At the PBEsol level, a (100) slab of tetragonal NiPtCo [P4/nmm, no. 129] (6.6 Å film) shows a surface energy of 2.48 J/m2.

At the PBE+D3(BJ) level, Cs3La2LuS6 [C2/m] shows a hole mass (harmonic mean over directions) of 0.638 m_e.

According to PBEsol, tetragonal AlCo<sub>2</sub>Fe<sub>3</sub> [P4/mmm, no. 123] has an elastic constant C13 of 176.8 GPa, an elastic constant C33 of 212.7 GPa, an elastic constant C44 of 138.8 GPa, a largest spin moment on one atom of 2.652 μB, a Poisson's ratio (Hill average) of 0.327 and a longitudinal speed of sound in a polycrystal of 6.157 km/s.

At the HSE06@PBE level, Sb2SeSTe [P2/m] shows a calculated band gap of 0.75 eV.

As measured, Ni (Fm-3m) has a = 3.524 Å (fcc, 298 K) and a density of 8.9 g/cm³ (fcc, 298 K). According to PBEsol, fcc nickel has a lattice constant a of 3.463 Å, a density of 9.388 g/cm³, a mean distance to the nearest neighbour of 2.449 Å and a mean distance from Ni to its 12 nearest neighbours of 2.449 Å.

At the MACE-MPA-0 (machine-learned potential) level, monoclinic Mo<sub>6</sub>C<sub>5</sub> [C2/m, no. 12] shows a shear modulus (Hill average) of 105.5 GPa, a Young's modulus (Hill average) of 278.6 GPa, a Poisson's ratio (Hill average) of 0.321, a longitudinal speed of sound in a polycrystal of 6.903 km/s, a transverse speed of sound in a polycrystal of 3.547 km/s and an elastic Debye temperature of 524.7 K.

At the PBE level, a (100) slab of tetragonal CoIrYSi<sub>2</sub> [I-4m2, no. 119] (4.0 Å film) shows a surface energy of 2.00 J/m2.

At the PBE level, Nb<sub>W</sub> in tetragonal ordered W<sub>0.5</sub>Mo<sub>0.5</sub>O<sub>3</sub> [P4mm, no. 99] (1 in 4) (remark: doubtful) shows a net spin moment of the cell of 0.036 μB and a largest spin moment on one atom of 0.003 μB.